Computed values

According to PBE0-D3(BJ)/SMD//B3LYP-D4 with no outer waters, the substitution of C3H4N2 for H2O in aqueous [Ni(C3H4N2)(H2O)5]²⁺ to form [Ni(C3H4N2)2(H2O)4]²⁺ (ligand, in any protonation state: imidazole) (remark: the same calculation in ωB97M-V/SMD missed its lab check; the method's mean absolute error on like measurements is 8.8 log units) has a base-10 logarithm of the binding constant K at 25 °C of 3.5.

According to r2SCAN-D4/SMD//B3LYP-D4 with no outer waters, [Cu(H2O)6]²⁺ + C2H7NO = [Cu(C2H7NO)(H2O)4]²⁺ + 2 H2O (aqueous) (ligand, in any protonation state: ethanolamine) (remark: the same calculation in ωB97M-V/SMD missed its lab check; the method's mean absolute error on like measurements is 8.8 log units) has a base-10 logarithm of the binding constant K at 25 °C of 11.2.

At the ωB97M-V/SMD//B3LYP-D4 with no outer waters level, the aqueous equilibrium [Zn(H2O)6]²⁺ + C7H5N2⁻ ⇌ [Zn(C7H6N2)(OH)(H2O)2]⁺ + 3 H2O (ligand, in any protonation state: benzimidazole) (remark: this method missed its lab check; the method's mean absolute error on like measurements is 8.1 log units) shows a base-10 logarithm of the binding constant K at 25 °C of 11.6 and a ΔG° of reaction at 25 °C of -66.3 kJ mol⁻¹.

According to PBE0-D3(BJ)/SMD//B3LYP-D4 with no outer waters, the aqueous-phase conversion of [Al(H2O)6]³⁺ to [Al(C3H5O3)(H2O)4]²⁺ by uptake of C3H5O3⁻ and loss of 2 H2O (ligand, in any protonation state: L-lactate) (remark: the same calculation in ωB97M-V/SMD missed its lab check; the method's mean absolute error on like measurements is 8.8 log units) has a base-10 logarithm of the binding constant K at 25 °C of 12.4.

According to ωB97M-V/C-PCM//B3LYP-D4 with no outer waters, the substitution of C3H4N2 for H2O in aqueous [Co(H2O)6]²⁺ to form [Co(C3H4N2)(H2O)5]²⁺ (ligand, in any protonation state: pyrazole) (remark: the same calculation in ωB97M-V/SMD missed its lab check) has a base-10 logarithm of the binding constant K at 25 °C of 3.1.

At the PBE0-D3(BJ)/SMD//B3LYP-D4 with 12 explicit outer waters level, the aqueous equilibrium [GeF3]⁻ + F⁻ ⇌ [GeF4]²⁻ (remark: the same calculation in ωB97M-V/SMD missed its lab check; the method's mean absolute error on like measurements is 2.2 log units) shows a base-10 logarithm of the binding constant K at 25 °C of -6.0.

At the r2SCAN-D4/SMD//B3LYP-D4 with no outer waters level, the reaction [CoF(H2O)5]⁺ + F⁻ ⇌ [CoF2(H2O)4] + H2O in aqueous solution (remark: the same calculation in ωB97M-V/SMD missed its lab check; the method's mean absolute error on like measurements is 8.8 log units) shows a base-10 logarithm of the binding constant K at 25 °C of 11.3.

According to PBE0-D3(BJ)/SMD//B3LYP-D4 with 12 explicit outer waters, the reaction of the [Cu(H2O)4]⁺ cation with the C2O4²⁻ dianion in water to produce [Cu(C2O4)(H2O)]⁻ plus 3 H2O (ligand, in any protonation state: oxalate) (remark: the same calculation in ωB97M-V/SMD missed its lab check; the method's mean absolute error on like measurements is 2.2 log units) has a base-10 logarithm of the binding constant K at 25 °C of 3.9.

At the r2SCAN-D4/SMD//B3LYP-D4 with 12 explicit outer waters level, [Al(H2O)6]³⁺(aq) + C5H7NO4²⁻(aq) ⇌ [Al(C5H8NO4)(OH)(H2O)4]⁺(aq) + H2O (ligand, in any protonation state: L-glutamate) (remark: the same calculation in ωB97M-V/SMD missed its lab check; the method's mean absolute error on like measurements is 1.9 log units) shows a base-10 logarithm of the binding constant K at 25 °C of 10.3.

According to r2SCAN-D4/SMD//B3LYP-D4 with no outer waters, the formation of [Mo(H2PO4)(H2O)5]²⁺ from [Mo(H2O)6]³⁺ and H2PO4⁻ in aqueous solution with release of H2O (ligand, in any protonation state: phosphate) (remark: the same calculation in ωB97M-V/SMD missed its lab check; the method's mean absolute error on like measurements is 8.8 log units) has a base-10 logarithm of the binding constant K at 25 °C of 11.1.

According to r2SCAN-D4/SMD//B3LYP-D4 with no outer waters, the aqueous equilibrium [Cu(H2O)4]⁺ + C3H4N2 ⇌ [Cu(C3H4N2)(H2O)2]⁺ + 2 H2O (ligand, in any protonation state: imidazole) (remark: the same calculation in ωB97M-V/SMD missed its lab check; the method's mean absolute error on like measurements is 8.8 log units) has a base-10 logarithm of the binding constant K at 25 °C of 9.1.

At the r2SCAN-D4/SMD//B3LYP-D4 with no outer waters level, the complexation reaction [Ni(NO3)2(H2O)4] + NO3⁻ → [Ni(NO3)3(H2O)3]⁻ + H2O in water (ligand, in any protonation state: nitrate) (remark: the same calculation in ωB97M-V/SMD missed its lab check; the method's mean absolute error on like measurements is 8.8 log units) shows a base-10 logarithm of the binding constant K at 25 °C of 0.6.